Simulation summary

crystal; space group; system; method; remark; result
GaAl4N2P3; I-4m2; Hg substituting for Al (site 1 of 2), 1 in 20; PBEsol; -; calculated E_LUMO − E_HOMO 0.000 eV
rhombohedral AlIn6N7; R3m; -; PBEsol; -; calculated E_LUMO − E_HOMO 0.000 eV
tetragonal Cu2GeTe4Zn; I-42m; substitutional Ir impurity at the Cu site, 1 out of 8; HSE06; -; calculated E_LUMO − E_HOMO 0.000 eV
monoclinic As4Ga3In3Sb2; Pm; substitutional Te impurity at the As site (site 4 of 4), 1 out of 8; HSE06; -; calculated E_LUMO − E_HOMO 0.000 eV
SrSn2Se3; P-3m1; As substituting for Se (next to 6 Sn), 1 in 12; HSE06; -; calculated E_LUMO − E_HOMO 0.000 eV
orthorhombic Ba2Si; Pnma; -; PBEsol; -; calculated E_LUMO − E_HOMO 0.000 eV
tetragonal Bi2Cs2MgSr; P-4m2; neutral Sr vacancy, calculated in a cell of 24 atoms; DD-r2SCANH; -; "calculated E_LUMO − E_HOMO 0.000 eV; cell spin magnetic moment 2 μ_B; maximum atom-resolved spin moment 0.275 μ_B"
RbCrCl3; C2/c; neutral Cl vacancy (site 3 of 3), 40-atom cell; RS-DDH; not the ground state; "calculated E_LUMO − E_HOMO 1.659 eV; cell spin magnetic moment 33 μ_B; maximum atom-resolved spin moment 4.069 μ_B"
chalcopyrite CdSnAs2; I-42d; Gd substituting for Cd, 1 in 8; PBEsol; -; calculated E_LUMO − E_HOMO 0.000 eV
rhombohedral As2GeTe4; R-3m; substitutional vanadium impurity at the Te site (3-fold site), 1 out of 16; HSE06; doubtful: the moment doesn't fit the electron count, so bands are partly filled on this k-mesh; "calculated E_LUMO − E_HOMO 0.000 eV; cell spin magnetic moment 2.25 μ_B; maximum atom-resolved spin moment 2.468 μ_B"
orthorhombic GeSi5; Pmm2; substitutional B impurity at the Si site (site 3 of 7), x_B = 10%; PBEsol; -; calculated E_LUMO − E_HOMO 0.000 eV
monoclinic La2O5Si; P2_1/c; substitutional Ti impurity at the La site (8-fold site), 1 out of 8; PBEsol; -; calculated E_LUMO − E_HOMO 0.560 eV
In5GaAs2Sb4; P1; Ge substituting for As, 1 in 6; HSE06; -; calculated E_LUMO − E_HOMO 0.000 eV
orthorhombic TaTe4; Cccm; -; B3PW91; doubtful; calculated E_LUMO − E_HOMO 0.186 eV
anti-ReO3 Cu3N; -; substitutional Nb impurity at the Cu site, 1 out of 24; HSE06; doubtful: the run may have ended in a false, metastable or unconverged electronic or spin state; calculated E_LUMO − E_HOMO 0.000 eV
Co2WSi3; P-4m2; Mo substituting for W, 1 in 4; PBEsol; -; calculated E_LUMO − E_HOMO 0.000 eV